DFT results

Ni2Co6Fe (#71) / GAM / net magnetic moment μ: 1.65 μB/atom
Ti2TaS2Se4 (#8), biaxially strained by -1.5% in the (001) plane / r²SCAN+rVV10+SOC / electronic DOS in a window of about ±0.2 eV centered on the Fermi energy: 0.396 states/eV per atom
C26H12Se8 (#2) / HSE06+D3(BJ) (remark: doubtful) / reciprocal of the direction-averaged inverse hole effective mass: 2.442 m₀
PbB2ZrO6 (#148), at p = 12 GPa / PBEsol / volume per atom: 11.2 Å³/atom